When tetragonal Ag1 Al2 Ti1 (P4/mmm) is calculated with r2SCAN, the ε2^inter(0.5 eV) is 28, the ε2^inter(0.75 eV) is 23, the ε2^inter(1 eV) is 24, the ε2^inter(1.25 eV) is 19, the ε2^inter(1.5 eV) is 17 and the ε2^inter(2 eV) is 16.